Simulation summary

With r²SCAN, we obtain for RuCu2O5 [Cmmm] a net magnetization of 0.00 μ_B/atom.